## unsaturated bond on a Ge atom bonded to three other Ge atoms, close to the interface of HfO<sub>2</sub> on Ge(001), 0.7 Å into the Ge from interface 2, the lower (001) face of Ge against HfO2, total charge 0, reaction: Ge-H + H2O → Ge-OH + H2
r²SCAN results
remark: one path at one site in one model; may include a change elsewhere in the stack; not checked against measurements
E<sub>rel</sub> of the initial state (ref. charge-neutral passivated site alone and free H<sub>2</sub>O): -0.36 eV
ΔE<sub>TS</sub> relative to a lone neutral passivated DB and H<sub>2</sub>O gas: 1.03 eV
ΔE of the final state (reference: passivated site alone at q = 0 and free H<sub>2</sub>O): -0.61 eV

## amorphous HfO<sub>2</sub> on an amorphous Al<sub>2</sub>O<sub>3</sub> substrate, O atom (bonded to 1 Al at 1.75 Å and 2 Hf at 2.01 to 2.56 Å; 3.1 Å from the defect's centre; 1.3 Å into the amorphous Al2O3 from the interface) at an O vacancy (charge 0; 0.5 Å into the amorphous Al2O3 from the interface) in a stack
HSE06 ΔSCF results
remark: atoms' shifts narrowly missed their lab check; one small model of the interface
O 1s binding energy shift relative to the average inside the defect-free amorphous Al<sub>2</sub>O<sub>3</sub>: -0.71 eV

## gaseous Nb(SH)2, name: bis(sulfanyl)niobium
G0W0@ωB97X-D3(BJ)//ωB97X-D3(BJ) results
remark: not checked against measurements
vertical ionization energy from occupied level 7 (counted from the HOMO, degenerate levels as one): 10.4 eV
vertical ionization energy from occupied level 8 (counted from the HOMO, degenerate levels as one): 11.4 eV
vertical ionization energy from occupied level 9 (counted from the HOMO, degenerate levels as one): 11.7 eV
vertical ionization energy from occupied level 10 (counted from the HOMO, degenerate levels as one): 13.9 eV
vertical ionization energy from occupied level 11 (counted from the HOMO, degenerate levels as one): 21.9 eV
vertical ionization energy from occupied level 12 (counted from the HOMO, degenerate levels as one): 39.1 eV

## Al on W's site beside a vacancy of Se in free-standing monolayer 2H-WSe2
dielectric-dependent range-separated hybrid r²SCAN results
stable charge state, max.: 1 e
most negative thermodynamically stable charge: -2 e

## amorphous HfO<sub>2</sub> on an amorphous SiO<sub>2</sub> substrate, Si atom (bonded to 4 O at 1.59 to 1.70 Å; 2.7 Å from the defect's centre; 1.6 Å into the amorphous SiO2 from the interface) at an O vacancy with added 2 H (charge +4; 0.3 Å into the amorphous HfO2 from the interface) in a stack
HSE06 ΔSCF results
remark: atoms' shifts narrowly missed their lab check; one small model of the interface; includes a wider rearrangement of the stack; an unsure alignment; the passivant doesn't stay bonded at the defect; the frozen core made Si's shifts 12% too large in test molecules
ΔE<sub>B</sub>(Si 2p) relative to the same atom in the defect-free system: 2.33 eV

## amorphous SiO<sub>2</sub> with a surface OH density of 4.1 nm⁻², reaction O-SiH2Me* + H2O → O-SiHMe(OH)* + H2 (co-reactant's ligand exchange; following O-H* + SiH3Me → O-SiH2Me* + H2; the grafted Si is bonded to one O of the surface), 1.45 nm² surface cell
r²SCAN+rVV10 results
remark: this method missed its lab check on barriers; one patch of a glass that a learned potential made
reaction barrier with respect to the adsorbed initial state: 1.20 eV
TS energy relative to isolated reactants: 0.51 eV
reverse barrier from the adsorbed products: 1.84 eV

## silicon (Si), substitutional Se complexed with substitutional Pt, M<sub>tot</sub> = 0 μ_B at q = +2, M<sub>tot</sub> = 1 μ_B at q = +1
r²SCAN results
remark: this method missed its lab check
(2+/1+) defect level above the top of the valence band: 0.12 eV
(2+/1+) defect level below the bottom of the conduction band: 0.65 eV

## gas-phase formation of W(CH<sub>3</sub>S)Cl<sub>5</sub> and HCl from WCl<sub>6</sub> and CH<sub>3</sub>SH by protonolysis
PW6B95-D3(BJ)//ωB97X-D3(BJ) results
remark: the same calculation in ωB97M-V missed its lab check on transition metals' reaction enthalpies
ΔH of reaction at 298 K: -1.3 kJ/mol

## a (001) superlattice of perovskite BaTiO3 and BaZrO3, 2 and 2 cation planes in turn, stress-free, space group Pnc2
DD-PBE0 on r²SCAN+rVV10 geometries results
remark: not checked against measurements
calculated E<sub>gap</sub>: 4.5 eV

## layer-doped Pca21 HfO<sub>2</sub> (Sr cation fraction 6.25%, adjacent cation planes parallel to the ab plane filled in succession, charge compensated by vacancies on 3.12% of the O sublattice), mechanically free, Hf<sub>30</sub>Sr<sub>2</sub>O<sub>62</sub> cell, lowest of the unconstrained pathways found for reversing the polarization of 32 formula units
PBEsol results
remark: not checked against measurements
ferroelectric switching energy barrier: 46.2 meV per formula unit

## cubic BAs (space group F-43m), As on B's site next to Be on B's site, in its lowest form at each charge
DD-r²SCAN results
remark: not checked against measurements
minimum principal component of the elastic dipole tensor, charge state -1, Fermi level at the valence band maximum (positive for expansion): 15.1 eV
elastic dipole tensor, middle principal component, q = -1, E<sub>F</sub> at VBM, positive if the defect expands the lattice: 23.3 eV
elastic dipole tensor, max. principal value (q = -1, E<sub>F</sub> at VBM, > 0 for expansion): 24.4 eV

## amorphous In-Ga-Zn oxide (In:Ga:Zn = 1:3:6), O atom (bonded to 1 In, 1 Ga and 2 Zn; 2.90 Å from the defect) at two interstitial H from a split H2 (charge 0; as one H on metal and a hydroxyl; the metals nearest to either H are Zn at 1.7 Å, Zn at 1.8 Å, Ga at 2.3 Å, Zn at 2.5 Å and In at 2.7 Å)
r²SCAN results
remark: not checked against measurements; a learned potential made the glass; with the core hole its sign may differ
O 1s binding energy shift in the initial-state approximation, relative to the O mean in the pristine film: -0.15 eV
change in the atom's initial-state O 1s binding energy on introducing the defect: -0.07 eV

## the aqueous cleavage of the Si-O bond of SiF3-OAl(OH)3⁻ (a cluster model of a silicate of Al) by HF, 3 further explicit waters, etchant at 1 mol/L, associative path
ωB97M-V/SMD//B3LYP-D4 results
remark: this method missed its lab check; the change with temperature is unreliable; the metal has fewer neighbors than in many solids, so may react far more easily than its film; the metal may hold too few waters; forms with a further bridge, which can be much lower, were left out
maximum Gibbs energy rise from the reactants or any minimum to a later transition state at 80 °C: 31.9 kJ/mol
base-10 logarithm of the per-bond Eyring rate in s⁻¹ at 80 °C and an etchant concentration of 1 mol L⁻¹: 8.1

## tetragonal rutile stannic oxide, H on the O site, charge state +1
r²SCAN + T-matrix results
remark: not checked against measurements; the defect's scattering is probably a little low; a charged defect's resonance can depend on the cell's size; rough, as a distortion around the defect is nearly unstable
lowest frequency of resonant phonon scattering, identified from phase shifts, sharp or broad: 2.1 THz

## single zinc adatom at an A-type step, with its square microfacet, on Rh(111)
transition-state theory on r²SCAN+rVV10 with PBEsol's prefactor results
remark: this method missed its lab check on barriers; the slab's magnetism may be an artefact; only a scale, as the barrier is under 3 kT
on-terrace surface-diffusion hopping rate per path at 250 °C: 1.7e+11 s⁻¹
on-terrace surface-diffusion hopping rate per path at 400 °C: 2.9e+11 s⁻¹

## osmium monosilicide (OsSi) (space group Pm-3m), rearranged configuration of N initially on the Os site
r²SCAN results
remark: a host atom left its site as it relaxed; another form has nearly the same energy
defect relaxation volume (216-site supercell): 0.8 Å^3
distance from the point-defect atom to the closest silicon atom: 1.83 Å
relaxation displacement of the N defect atom away from the site where it began: 1.05 Å
Bader net charge of the nitrogen atom forming the defect: -2.10 e

## the aqueous oxidation of the Si-Ge bond of SiH(OH)2-GeH3 (a cluster model of SiGe) by H2O2 with NH3, 3 further explicit waters, etchant at 1 mol/L, its parts already together, multistep oxidation
ωB97M-V/SMD//B3LYP-D4 results
remark: this method missed its lab check
E<sub>el</sub>(reactant complex) − E<sub>el</sub>(separated reactants): -46.6 kJ/mol
electronic energy of the first saddle point (Si–O bond making with H transfer) relative to the separated-reactant asymptote: -13.2 kJ/mol
E<sub>elec</sub> rel. to isolated reactants (INT, adduct): -48.5 kJ/mol
electronic energy of the second transition state relative to the separated reactants (Ge-O forms, Si-Ge breaks, O-O breaks and 2 H transfers): -18.0 kJ/mol
E<sub>el</sub>(product complex) − E<sub>el</sub>(separated reactants): -518.1 kJ/mol

## formation of HCOO* and H* from HCOOH* on the Mo(110) slab with EtCp preadsorbed at a surface density of 2.3 nm⁻², 1.75 nm² surface supercell
optB88-vdW//rev-vdW-DF2 results
remark: the same calculation in rev-vdW-DF2 missed its lab check on clean surfaces' barriers; any barrier to entering the layer is left out
E<sub>TS</sub> relative to the gas-phase reactant: -1.09 eV

## amorphous ZrO2 on amorphous Al2O3, O vacancy (charge +2; 4.2 Å into the amorphous Al2O3 from the interface; nearest its centre are Al at 1.6 Å, O at 1.8 Å and Al at 1.9 Å) in a stack
PBEsol on HSE06 geometries results
remark: atoms' shifts narrowly missed their lab check; one small model of the interface; includes a wider rearrangement of the stack
defect-induced initial-state Al 2p core-level shift for one atom 1.6 Å from the defect center: 0.20 eV
defect-induced initial-state O 1s core-level shift for one atom 1.8 Å from the defect center: 0.45 eV
defect-induced initial-state Al 2p core-level shift for one atom 1.9 Å from the defect center: -0.15 eV
defect-induced initial-state O 1s core-level shift for one atom 1.9 Å from the defect center: 0.43 eV
defect-induced initial-state O 1s core-level shift for one atom 2.0 Å from the defect center: 0.32 eV
defect-induced initial-state O 1s core-level shift for one atom 2.6 Å from the defect center: -0.14 eV

## amorphous phase of In-Ga-Zn-O with 1:4:1 cation stoichiometry, O atom (neighbours Ga at 1.90 Å (which has 4 O), Ga at 1.93 Å (4 O), Ga at 1.94 Å (5 O)), sample 7, generated by quenching, no defect introduced, smeared by 1 eV, energy axis anchored to the peak position measured for ZnO
LAK with a full core hole on r²SCAN geometries results
remark: such values missed their lab check; a learned potential made the glass
O K-edge absorption threshold (taken at a cross-section of 0.25 Mb): 532.71 eV
normalized first moment of the O K-edge XAS spectrum over 528–548 eV: 538.76 eV
O K-edge NEXAFS peak position (1st of 3): 534.9 eV
E<sub>peak</sub> (O K-edge XAS, 2nd of 3 peaks): 536.5 eV
energy position of peak 3 of 3 in the O K-edge absorption spectrum: 540.7 eV

## BAs (F-43m) with Si on 6.25% of the As sites (2.3×10²¹ cm⁻³), periodic array of neutral dopants, at the undoped r2SCAN lattice, no spin-orbit coupling
LAK on r²SCAN geometries results
remark: not checked against measurements
number of delocalised holes introduced per dopant: 1

## indium(III) phosphide (InP), missing P atom complexed with C on the P site, charge +1, spin 1/2, about Cs symmetry, nucleus: In with 3 P at 2.53 to 2.54 Å, with the most spin
DD-PBE0 on HSE06 geometries results
remark: this charge is never the stable one
site spin magnetisation (Voronoi-cell integration): 0.267 electrons

## amorphous phase of In-Ga-Zn-O with 5:1:3 cation stoichiometry, O atom (neighbours Zn at 2.02 Å (which has 4 O), In at 2.04 Å (4 O), Zn at 2.13 Å (4 O), In at 2.23 Å (6 O); 2.51 Å from the defect) at an O vacancy (charge +2; the missing O was bonded to 2 In and 2 Zn; nearest metals In at 2.1 Å, Zn at 2.2 Å, In at 2.6 Å, Zn at 2.8 Å and In at 3.4 Å)
LAK with a full core hole on r²SCAN geometries results
remark: such values missed their lab check; a learned potential made the glass
change in oxygen K-edge X-ray absorption onset energy from that of the same atom without the defect: -1.02 eV
shift of the intensity-weighted mean energy of the O K-edge absorption vs. the same atom with the defect absent: -0.34 eV

## reaction Ir(C2H4)2(Cp)* → Ir(cyclo[CCHCHCHCH])(C2H4)2* + H* on Ir(111) precovered with 1.2 (Cp) per nm², 1.61 nm² surface supercell
harmonic transition-state theory on optB88-vdW//rev-vdW-DF2 results
remark: the same calculation in rev-vdW-DF2 missed its lab check on clean surfaces' barriers; may be too fast, as any rise to the separated fragments isn't counted
log10 of the forward rate coefficient in s⁻¹ at 200 °C: 9.6
log10 of the forward rate coefficient in s⁻¹ at 300 °C: 10.1
log10 of the forward rate coefficient in s⁻¹ at 400 °C: 10.4